First-principles data

[RPA@r2SCAN] Ni2CuSn (Pmmn): energy relative to the Fm-3m structure = -14.85 meV/atom
[GGA-PBEsol] CdCo₃V₄O₁₂ (cadmium cobalt vanadium oxide) (Im3̄): calculated band gap = 0.00 eV
[GGA-PBEsol] intermetallic AgCuIn (P6̄m2), at 3 GPa: density of states within about 0.4 eV of the Fermi level = 0.222 states/eV per atom
[GGA-PBEsol] intermetallic MnCoFe₂ (P4/mmm), +1.5% uniaxial strain along [001], other dimensions held: mean distance to the nearest neighbour = 2.423 Å, shortest distance from Co to its first shell of neighbours = 2.429 Å, longest distance from Co to its first shell of neighbours = 2.429 Å